{"compound": "diffusion of the interstitial B along the Σ11 (113)[1-10] symmetric tilt grain boundary in fluorite NiSi2", "method": "r2SCAN", "remark": "not checked against measurements; some host atoms leave their sites in the lowest form", "segregation energy from the same defect in bulk NiSi2 (negative if bound) [eV]": -3.28}